We ran HISS on a free-standing 2D crystal of VTe2H [R3m] (thickness of 2 layers) and found that its calculated band gap is 1.60 eV. We ran DFT-PBEsol on a neutral beryllium vacancy (V_{Be}) (12-fold site) in Be12Nb [I4/mmm] (52-atom supercell) and found that its DOS within ~0.4 eV of E_F is 0.203 states/eV per atom.